Computed values

Compound  Space group  System  Functional  Remark  Result
Co(acac)3 adsorbed on Co/Si-terminated CoSi(100) precovered with 1.9 N(CH3)2 per nm²  -  1.56 nm² cell, acac: acetylacetonate  r2SCAN+rVV10//rev-vdW-DF2  the same calculation in rev-vdW-DF2 missed its lab check on clean surfaces; the slab's lower magnetic state isn't used  adsorption energy, with more negative values meaning stronger binding -1.56 eV; weakening of adsorption relative to the clean surface (positive if weaker) 0.99 eV
wurtzite AlN  P6_3mc, #186  beryllium dopant on an aluminum site next to a nitrogen vacancy defect, global-minimum configuration found for each charge state  DFT-r2SCAN  not checked against measurements  lowest diagonal component of the elastic dipole tensor in its principal axes, for charge state +1 and a Fermi level at the valence band edge (positive if it swells the crystal) -6.5 eV; elastic dipole tensor, middle principal component, q = +1, E_F at VBM, positive if the defect expands the lattice -1.8 eV; maximum eigenvalue of the elastic dipole tensor P_ij for q = +1 and E_F = E_VBM (positive = expansive) 3.6 eV